Simulation summary

Q: What does DFT (PBEsol) give for a neutral Sb monovacancy (V_Sb) (site 2 of 3) in ordered Ba0.5Sr0.5PtSb3 (C2) (30-atom cell)?
A: The density of states within about 0.4 eV of the Fermi level is 0.460 states/eV per atom.

Task: estimate the DFT (PBEsol) result for hafnium zirconium tin oxide (Hf3Zr2SnO2) (C2).
Answer: density of states within about 0.4 eV of the Fermi level 0.601 states/eV per atom

Q: What does DFT (PBE) give for a neutral N interstitial (N_i) in Ta6C2N (P312) (27-atom cell)?
A: The density of states within about 0.4 eV of the Fermi level is 0.375 states/eV per atom.

Q: What does DFT (PBEsol) give for a neutral Ge interstitial (Ge_i) in Si4C3Ge (Amm2) (48-atom cell)?
A: The density of states within about 0.4 eV of the Fermi level is 0.106 states/eV per atom.

Q: What does rSCAN give for Si2CGe (R3m)?
A: The density of states within about 0.4 eV of the Fermi level is 0.204 states/eV per atom.

Task: estimate the PBE+D3(BJ) result for B incorporated on the C sublattice (B_C) (site 3 of 3) in Si6C5Ge (Pmm2) (20% B).
Answer: density of states within about 0.4 eV of the Fermi level 0.065 states/eV per atom

Task: estimate the DFT (PBE) result for Sn substituting for Al (11-fold site) in Cu2Al3 (P-3m1) (16.7% Sn).
Answer: density of states within about 0.4 eV of the Fermi level 0.332 states/eV per atom

Task: estimate the WC result for titanium nickel silicide (TiNiSi4) (R-3m).
Answer: density of states within about 0.4 eV of the Fermi level 0.345 states/eV per atom